Crystal	Space group	Case	Theory	Result
YCo4B	P6/mmm	Hf substituting for Y (20-fold site), 1 in 6	DFT (PBEsol)	density of states within about 0.4 eV of the Fermi level 1.135 states/eV per atom; spin polarisation near the Fermi level -44.93 %; largest spin moment on one atom 1.380 μB
Hf2CuAl3	R-3m	Si substituting for Al, 1 in 12	DFT-LDA	density of states within about 0.4 eV of the Fermi level 0.637 states/eV per atom